| compound | space group | case | method | remark | result |
|---|---|---|---|---|---|
| NaCsSeF6 | P312 | -1% biaxial strain in the (0001) plane | r2SCAN meta-GGA | - | total (electronic + ionic) dielectric constant 11.8 |
| Ca3AlO | Pm-3m | +1% uniaxial strain along [110] | MACE-MPA-0 (machine-learned potential) | - | cell volume per atom 23.1 A^3/atom |
| monoclinic V$_{10}$CuAg | C2/m | - | GGA-PBEsol | - | S-wave velocity of the polycrystalline material 3.056 km s⁻¹; θ$_D$ from the mean sound velocity 433.0 K |
| tetragonal SrLa$_2$S$_2$F$_4$ | I4/mmm | - | HISS+SOC | - | B$_0$ 94 GPa |
| monoclinic WMo$_2$S$_2$Se$_4$ | Cm | - | GFN1-xTB (tight binding) | doubtful | m$_e$* 1.10 m_0 |
| rhombohedral Ba$_3$Sc$_4$O$_9$ | R$\bar{3}$ | under biaxial strain of +3% in the (11$\bar{2}$0) plane | r2SCAN meta-GGA | - | out-of-plane strain normal to (11$\bar{2}$0) -1.644 % |
| monoclinic CoAlSi | P2$_1$/m | - | DFT-LDA | - | E$_f$ -0.48 eV/atom |
| cubic MnNi$_7$ | Fm$\bar{3}$m | under biaxial strain of -1.5% in the (001) plane | r2SCAN+rVV10 | - | total magnetic moment per atom 1.04 μ_B/atom |
| LuInNb2O8 | Cm | - | HSE06+BSE | doubtful | exciton binding energy (lowest direct state) 1.277 eV; E$_{opt}$ (first bright exciton) 4.372 eV; index of refraction at 589 nm (excitons included) 2.090 |
| monoclinic RbVOBr$_4$ | C2 | - | PET-OMat-S (machine-learned potential) | doubtful: it relaxed to a cell whose proportions differ from the given one's by over 8% | modulus of rigidity (Hill average) 4.15 GPa; Young's modulus E in the Hill approximation 9.53 GPa; Poisson's ratio (Hill) 0.150; polycrystalline longitudinal sound velocity 1.765 km s⁻¹; S-wave velocity of the polycrystalline material 1.133 km s⁻¹; θ$_D$ from the mean sound velocity 113.6 K |
| AlPTeSe3 | P1 | - | r2SCAN+D3(BJ) | - | m$_e$* 0.56 m_0 |
| trigonal Ti$_5$MoAl$_2$C$_4$ | P3m1 | - | GGA-PBEsol | - | intrinsic resistivity at 300 K 37.7 μΩ·cm |
| K2YBiS4 | P2/m | - | HISS+SOC | - | θ$_D$ from the mean sound velocity 296.8 K |
| rhombohedral In$_3$GaAs$_3$Bi | R3m | - | GGA-PBEsol | - | modulus of rigidity (Hill average) 24.04 GPa; Young's modulus E in the Hill approximation 62.42 GPa; elastic stiffness c11 88.30 GPa; elastic stiffness c12 36.88 GPa; elastic stiffness c13 29.73 GPa; elastic stiffness c33 94.61 GPa |
| BeHgGeS4 | I-4 | - | r2SCAN meta-GGA | - | cell volume per atom 21.0 A^3/atom |
| rhombohedral Hg$_7$S$_2$Se$_3$Te$_2$ | R3m | - | r2SCAN+rVV10 | - | E$_f$ -0.19 eV/atom |